Simulation summary

rSCAN gives ordered Ba₀.₅Sr₀.₅TiO₃ (space group #99) (+1.5% equibiaxial strain in (001)) an electron band mass of 0.65 m_0.
PBE predicts that ZrSn3S8 (space group R-3m) (-0.8% uniaxial strain along [0001]) has an electron band mass of 0.48 m_0.